Crystal & Space group & System & Functional & Remark & Result \\
\hline
Mo2ZrO8 & P-3m1, No. 164 & under an applied pressure of 3 GPa & HSE06+BSE & - & electron–hole binding energy of the lowest direct excitonic state 0.939 eV; energy of the first bright exciton 3.685 eV; real part of the complex refractive index at 589 nm with excitonic effects 2.322 \\
Al4SiO8 & C2/m & -3.6% biaxial strain in the (001) plane & DFT-HSE06 & - & d_max from Si to its first coordination shell 1.814 angstrom; strain perpendicular to the (001) plane 2.423 % \\
Ti2CrIr2NiIn2 & P-4m2 & - & PET-OMat-S (machine-learned potential) & - & volume per atom 16 Å3/atom \\
Ag & Fm-3m & +1.5% biaxial strain in the (110) plane & SCC-DFTB (tight binding) & - & average DOS within approximately ±0.2 eV of the Fermi level 0.339 states/eV per atom; mean Fermi velocity ⟨v_F⟩ 11.66 10⁵ m/s; elastic strain energy 2.805 meV atom⁻¹; avg. in-plane stress (+ = tension) 1.630 GPa \\
GaCu2Y2 & Cmmm, No. 65 & - & AM05 & doubtful: it includes the strain energy of another functional's geometry & enthalpy of formation -0.4 eV/atom \\
PtIr3Rh4Mn4Si4 & P-43m, No. 215 & - & SCAN+rVV10 & doubtful: it includes the strain energy of another functional's geometry & enthalpy of formation -0.7 eV/atom \\
Ru3Ge & Pm-3m, No. 221 & - & DFT-PBEsol & - & elastic-constant Debye temperature T_D 196.2 K \\
VNbIn2O8 & P2, No. 3 & - & DFT-PBEsol & - & enthalpy of formation -2.2 eV/atom \\
Mg2HfGeO6 & R3 & - & DFT-HSE06 & - & computed smallest direct gap 5.997 eV \\
Si8Ge3C3Sn2 & Pm & - & DFT-r2SCAN & - & volume per atom 18 Å3/atom \\
HfO2 & Pca2_1, No. 29 & uniaxial strain ε = -0.75% along [001] & DFT-PBEsol & - & orientationally averaged effective hole mass (harmonic average) 2.012 m₀; elastic strain energy 0.648 meV atom⁻¹; uniaxial tensile stress (negative in compression) -2.476 GPa \\
Nb3TaO8F4 & Pmm2, No. 25 & - & DFT-r2SCAN & - & enthalpy of formation -3.1 eV/atom \\
CmPt2 & Fd-3m, No. 227 & under an applied pressure of 6 GPa & N12 & - & average DOS within approximately ±0.2 eV of the Fermi level 0.543 states/eV per atom; degree of spin polarisation around E_F -24.46 %; highest spin moment of any atom 6.625 μ_B \\
Y2SiMoO8 & I-4, No. 82 & - & MACE-MPA-0 (machine-learned potential) & - & volume per atom 12 Å3/atom \\
HfCuIn & P-62m & - & SevenNet-0 (machine-learned potential) & doubtful: it relaxed to a cell whose proportions differ from the given one's by over 8% & volume per atom 18 Å3/atom \\
NbMo2VSe8 & P2/m, No. 10 & - & PET-OMAD-S (machine-learned potential) & - & K_0 89 GPa \\